Computed values

With r2SCAN+rVV10, we obtain for AgAs3 in R-3m a calculated bandgap energy of 0.00 eV.
Calculations on the (11-21) surface of ZnSr2SbP in P-6m2 with r2SCAN+rVV10 yield a specific surface energy of 0.34 J/m2.
With r2SCAN, we obtain for CaSi2O5 in Pbam a modulus of rigidity (G) of 126 GPa and a modulus of elasticity in tension of 314 GPa.
With r2SCAN, we obtain for the (110) surface of Bi2SrLi2 in P4/nmm a specific surface energy of 0.56 J/m2.